Calculated properties

When the reaction H2* → 2 H* on Ru/Si-terminated CsCl-type RuSi(110) precovered with 6.2 P per nm² (lateral cell area: 0.97 nm²) is calculated with RPBE//rev-vdW-DF2 (remark: not checked against measurements), the ΔrE for separately adsorbed species is 0.11 eV.

We ran PBEsol ΔSCF on r²SCAN geometries on an O atom (bonded to 1 Al at 1.86 Å and 2 Hf at 2.03 to 2.08 Å; 3.1 Å from the defect's centre; 2.0 Å into the monoclinic HfO2(001) from the electrode's outer plane) at Si on Ti's site (in the electrode's outer plane) in a stack of metal-insulator-metal stack (monoclinic HfO2(001), Ti3AlC(001) electrodes) (remark: atoms' shifts narrowly missed their lab check; one small model of the interface; atoms move off their sites; the stack's own moments are left out; the shift's zero is unsure by a few tenths of an eV) and found that its O 1s core-level binding-energy shift ΔEB from the mean peak position 3 to 5.5 Å from the metal in monoclinic HfO2(001) with the defect absent is -0.53 eV, its initial-state contribution to the O 1s core-level shift relative to the average line 3 to 5.5 Å from the metal in defect-free monoclinic HfO2(001) is -0.23 eV and its final-state binding-energy shift ΔE_final of O 1s w.r.t. the site average in pristine m-HfO2(001) at a distance of 3 to 5.5 Å from the metal is -0.30 eV.

When a Ca atom occupying a Ge lattice site in cristobalite-like germanium(IV) selenide [I-42d, no. 122] (Δμi = 0 for all elements, relative to the elemental phases) is calculated with HSE06 (remark: not checked against measurements), the formation energy for EF in the middle of the band gap is -1.13 eV, the thermodynamically stable charge state at EF = E_VBM + Eg/2 is 0.00 e, the defect formation energy of the 0 charge state for EF at the valence band edge is -1.13 eV and the defect formation energy of the -2 charge state for EF at the valence band edge is 1.40 eV.

When the reaction N-H* + AlBr3 → N-AlBr2* + HBr (first ligand exchange) on β-Si3N4(0001) surface with 6.0 NH2/nm² and 6.0 NH/nm² (lateral cell size 1.50 nm²) is calculated with rev-vdW-DF2//r²SCAN+rVV10 (remark: r2SCAN+rVV10 missed its lab check on barriers; a higher saddle may lie on the way; the saddle may be that of another motion), the activation energy Ea measured from the adsorbed state is 1.37 eV, the barrier height measured from the separated reactants is -0.81 eV, the Ea,rev from an intermediate is 0.35 eV and the overall activation energy (maximum energy increase from any state to any later state, including desorption) is 1.69 eV.